MgSc2Ru4Al in P4/mmm, tetragonal was studied in MS1, where its DOS within ~0.4 eV of E_F equals 0.952 states/eV per atom. Within DFT-HSE06, AlIn3N3As in Pm, monoclinic is found to have a DOS within ~0.4 eV of E_F of 0.055 states/eV per atom. Within DFT-r2SCAN, Ge substituting for C in Zr4CN3 in P4/mmm (1 in 4) is found to have a DOS within ~0.4 eV of E_F of 0.301 states/eV per atom. Within DFT-r2SCAN, HfPdSn in P63mc is found to have a DOS within ~0.4 eV of E_F of 0.221 states/eV per atom. Within r²SCAN+rVV10, Pt5Se9Te in P1, triclinic is found to have a DOS within ~0.4 eV of E_F of 0.249 states/eV per atom. Within DFT-HSE06, a neutral manganese antisite on the titanium site in TiMoMn4 in F-43m, cubic (24 atoms per supercell) is found to have a DOS within ~0.4 eV of E_F of 0.421 states/eV per atom, a spin polarization near the Fermi level of 21.90 %, a total spin moment m_s of the cell of 30.02 μB and a largest on-site spin moment of 3.777 μB. Within DFT-r2SCAN, a neutral carbon monovacancy (site 1 of 2) in Nb3AlC2N2 in P3m1, trigonal (32 atoms per supercell) is found to have a DOS within ~0.4 eV of E_F of 0.419 states/eV per atom. Within DFT-r2SCAN, Ca3Hf2TaN6 in C2/m is found to have a DOS within ~0.4 eV of E_F of 0.155 states/eV per atom. Mg9In2Sn in P4/mmm, tetragonal was studied in PBEsol+D3(BJ), where its DOS within ~0.4 eV of E_F equals 0.402 states/eV per atom. Within DFT-HSE06, a neutral Si vacancy in BaAu3Si in R3 (35-atom cell) is found to have a DOS within ~0.4 eV of E_F of 0.262 states/eV per atom. Tin incorporated on the gallium sublattice in Ti4AuGaC2 in P-6m2, hexagonal (1 of 4 replaced) was studied in r²SCAN-L, where its DOS within ~0.4 eV of E_F equals 0.572 states/eV per atom. Within DFT (LDA), a neutral germanium monovacancy (site 2 of 4) in Co3NiGe8 in C2, monoclinic (36 atoms per supercell) is found to have a DOS within ~0.4 eV of E_F of 0.463 states/eV per atom. Within DFT-r2SCAN, Ca2Mg10AlGa3 in C2, monoclinic is found to have a DOS within ~0.4 eV of E_F of 0.356 states/eV per atom. Neutral interstitial oxygen in MgNiF5 in C2/c, monoclinic (28 atoms per supercell) was studied in DFT-PBEsol (remark: not the ground state), where its DOS within ~0.4 eV of E_F equals 0.250 states/eV per atom, its spin polarization near the Fermi level equals 55.65 %, its total spin moment m_s of the cell equals 4 μB and its largest on-site spin moment equals 0.873 μB. Nickel incorporated on the zinc sublattice (next to 4 Ge and 8 Pt) in MgPt4Zn2Ge in P4/mmm, tetragonal (25% Ni doping) was studied in SCAN, where its DOS within ~0.4 eV of E_F equals 0.320 states/eV per atom, its spin polarization near the Fermi level equals -25.74 %, its total spin moment m_s of the cell equals 1.038 μB and its largest on-site spin moment equals 0.830 μB. Within OFR2, Mo20B11C in C222, orthorhombic is found to have a DOS within ~0.4 eV of E_F of 0.533 states/eV per atom.